First-principles data

Ruddlesden-Popper Ba2ZrO4 [#139], shear strain of +6.75% between the [110] and [001] directions
functional: r2SCAN
calculated smallest direct gap: 3.671 eV

Cs2PdF6 [#164], at 20 GPa
functional: r2SCAN
remark: without LO-TO splitting
highest zone-center phonon: 647 cm⁻¹

Ni5SiAs [#123], +1% [001] uniaxial strain, lateral dimensions fixed
functional: PBEsol
density of states within about 0.2 eV of the Fermi level: 0.549 states/eV per atom
energy relative to the unstrained cell: 0.850 meV/atom
uniaxial stress, positive in tension: 2.390 GPa

NbWIrCu [Pmm2]
functional: PBEsol
formation energy: -0.11 eV per atom

Cs2SrCdCl6 [#225]
functional: AK13
mean electronic relative permittivity: 2.412
long-wavelength refractive index (mean over directions): 1.553
birefringence (extraordinary less ordinary index): 0.000

Zr2AgSi [P4/mmm]
functional: r²SCAN+rVV10
density of states within about 0.2 eV of the Fermi level: 0.716 states/eV per atom
mean Fermi velocity: 3.950 10⁵ m/s

Rb2Fe3IrAs4 [#21]
functional: PBEsol
remark: doubtful
Poisson's ratio (Hill average): 0.264
longitudinal speed of sound in a polycrystal: 3.627 km/s
transverse speed of sound in a polycrystal: 2.054 km/s
elastic Debye temperature: 248.3 K

Pb3FeNb2O9 [P-3m1]
functional: vdW-DF
calculated band gap: 0.00 eV

ScGaN2 [#156], -4.5% [1-100] uniaxial strain
functional: PET-MAD-S 1.6 (machine-learned potential)
energy relative to the unstrained cell: 14.72 meV/atom
uniaxial stress, positive in tension: -7.916 GPa

Mn2SnTe4 [#65]
functional: PBEsol
remark: not the ground state
lowest optical phonon at the zone centre (negative if imaginary): 43.44 cm⁻¹

B11 TiAg, +1.6% [110] uniaxial strain
functional: HISS
density of states within about 0.2 eV of the Fermi level: 0.292 states/eV per atom
mean Fermi velocity: 4.478 10⁵ m/s
energy relative to the unstrained cell: 0.792 meV/atom
uniaxial stress, positive in tension: 1.050 GPa

BaSrAuAg [#216]
functional: HSE06
elastic constant C44: 12.96 GPa
Poisson's ratio (Hill average): 0.295
longitudinal speed of sound in a polycrystal: 2.606 km/s
transverse speed of sound in a polycrystal: 1.404 km/s
elastic Debye temperature: 147.6 K